Calculated properties

At the DD-r2SCANH with spin-orbit coupling level, spinel ZnGa2O4 [Fd-3m] shows a computed band gap of 5.6 eV.
According to DFT-r2SCAN, GeTa5N4 [P-6m2] has a bulk modulus of 303 GPa.
At the DFT-r2SCAN level, ordered Mg0.5Zn0.5S [R3m] shows a bulk modulus of 68 GPa.
According to DFT-r2SCAN, CaPb5 [Cmmm] has a bulk modulus of 42 GPa.
At the r2SCAN+rVV10, an upper bound level, Cu2InSbS4 [Cm] shows a depth of the polar well of 1.0 meV per atom and a barrier to reversing the polarisation of 62.2 meV per atom.
At the DFT-r2SCAN level, a RbBa3O2(100) slab [Cmcm] shows a work function of 2.2 eV.
At the DFT-r2SCAN level, CuZn2AlTe4 [I-4] shows a density of 5.43 g/cm³, an energy above competing phases of 1 meV/atom and a cohesive energy of 2.93 eV/atom.
According to r2SCAN+U with the gap of HSE06, with independent particles, NiPtO3 [R-3] has a film's extinction coefficient k at 248 nm of 1.20 and a film's refractive index n at 248 nm of 3.03.
At the r2SCAN+rVV10 level, ordered In0.75Ga0.25Sb [P-43m] shows a lattice thermal conductivity along a at 300 K by the Boltzmann equation in r2SCAN of 11.78 W/(m K), a lattice thermal conductivity along b at 300 K by the Boltzmann equation in r2SCAN of 11.78 W/(m K), a lattice thermal conductivity along c at 300 K by the Boltzmann equation in r2SCAN of 11.78 W/(m K), a free path beyond which half of the heat is carried at 300 K by the Boltzmann equation in r2SCAN of 192.2 nm, a mean lattice thermal conductivity with one isotope of each element at 300 K by the Boltzmann equation in r2SCAN of 11.84 W/(m K) and a share of the heat-carrying phonons' scattering that is by four-phonon collisions at 300 K by the Boltzmann equation in r2SCAN of 19.9 %.
At the DFT-HSE06 level, Zr10Co9CuSn2Bi8 [P-4] shows a computed band gap of 1.1 eV.
According to HSE06, on the structure from r2SCAN+U, of the electrons alone, at long wavelengths, FeVO4 [P-1] has a refractive index of 2.629 and a birefringence of 0.309.
At the DFT-r2SCAN level, Ca3Ta2Nb4O12 [Pmc21] shows a magnetic moment of 0.0 μB per atom.
At the DFT-r2SCAN level, a SrPtAl4Si2(001) slab [P4/mmm] shows a work function of 2.4 eV.
At the r2SCAN+rVV10 level, Al6Sb4Te3 [Imm2] shows a formation energy of -0.3 eV per atom.
At the Boltzmann equation in the hybrid HSE06 level, LaTa3O9 [Pnma] shows a share of the lattice thermal conductivity that is tunnelling between modes at 300 K by the Boltzmann equation in HSE06 of 23.73 % and a mean width of the phonons, as a share of their frequency, in HSE06 at 300 K of 2.6 %.
At the r2SCAN+rVV10 level, AgCuZnGaS4 [I-4] shows a least plasma energy over polarisations of 2.11 eV, a ratio of the second-greatest to the greatest of the three principal plasma energies of 1, a share of sunlight that a flat surface absorbs of 73 %, a transmittance of daylight through a film 10 nm thick of 89 %, a plasmonic quality −ε1/ε2 at 1064 nm of 1.02 and a reflectance at 1064 nm of 51 %.
At the DFT-HSE06 level, Ca5IBr4F5 [P4/n] shows a computed band gap of 6.2 eV.
According to DFT-r2SCAN, Sc2ReRu [P4/mmm] has a volume of 17 Å³ per atom.
At the DFT-r2SCAN level, ZrSn2O6 [Cmmm] shows a density of 6.33 g/cm³, an energy above competing phases of 27 meV/atom and a cohesive energy of 5.72 eV/atom.
According to DFT-r2SCAN, α-Zn3V2O8 has a volume of 11 Å³ per atom.
According to DFT-r2SCAN, ZnSeS2 [Ama2] has a shear modulus of 13 GPa and a Young's modulus of 35 GPa.
At the r2SCAN+rVV10 level, Ba2AgP [Fm-3m] shows a volume of 30 Å³ per atom.
At the r2SCAN, with a core hole level, ZnSc12N13 [I4/m] (element: Sc) shows a mean Sc 2p3/2 binding energy with a core hole of 397.86 eV and a range of the Sc 2p3/2 binding energies over the sites of 0.12 eV.
At the DFT-r2SCAN level, Sc2HfN3 [Immm] shows a bulk modulus of 236 GPa.